First-principles data

Task: estimate the r2SCAN result for Be2NbN3 (space group Pbcn, No. 60).
Answer: net magnetic moment μ 0.00 μB per atom

Task: estimate the r2SCAN result for CsFe2(PO4)2 (space group I-4, No. 82).
Answer: net magnetic moment μ 0.00 μB per atom